DFT (r2SCAN) run on FeTa2O6 (space group P42/mnm), (100) surface, 4.8 Å film finished: electron affinity χ = 4.81 eV
DFT (r2SCAN) run on In2GaSb3 (space group P3m1, #156), neutral In vacancy defect (site 1 of 2), pure-element reservoirs, 24-atom supercell finished: defect formation energy = 2.65 eV
rev-vdW-DF2 run on Mo2SeTe3 (space group P3m1, #156), Bi on the Te site (site 2 of 3), 16.7% Bi doping finished: lattice parameter a = 3.463 angstrom, cell parameter along the c axis = 13.91 angstrom, doped-site bond distance d_avg, averaged over the 3 nearest neighbours = 2.960 angstrom, relative variation of the volume per atom = 0.148 %
DFT-PBEsol run on HfNi2Si2(100) surface (space group I4/mmm, #139), 7.4-Å-thick slab finished: work function = 4.75 eV
MACE-MPA-0 (machine-learned potential) run on HfC (space group P6_3/mmc, #194), Sn on the Hf site, 1/16 substitution finished: substitutional energy = 4.10 eV
DFT-PBEsol run on cooperite (PtS), neutral Pt vacancy defect, biaxial ε_∥ = -1% on (001), 32 atoms/cell finished: avg. 1NN radial relaxation around the defect (+ outward, − inward) = -0.029 angstrom, maximum host-atom displacement = 0.176 angstrom
RPBE run on GaAl5As3P3 (space group Pmm2, #25) finished: electron effective mass = 0.31 m_0
DFT (r2SCAN) run on MgCdAsCl(11-20) surface (space group P3m1, #156), 8.8-Å-thick slab finished: surface energy γ = 0.26 J m-2